First-principles data

Task: estimate the HSE06 result for cubic K3Bi.
Answer: calculated band gap 0.68 eV

Q: What does r2SCAN give for Mn2NiSi6 (manganese nickel silicide) [Cmmm, no. 65]?
A: The shear modulus is 109 GPa and the Young's modulus is 263 GPa.

Q: What does the RPA on the volume (on PBEsol's orbitals) give for NaLi2AgSe2 (sodium lithium silver selenide) [Ibam, no. 72]?
A: The volume by the RPA is 21.40 Å³ per atom.

Task: estimate the r2SCAN result for CaCu3Ge4O12 [Im-3, no. 204].
Answer: formation energy -1.65 eV/atom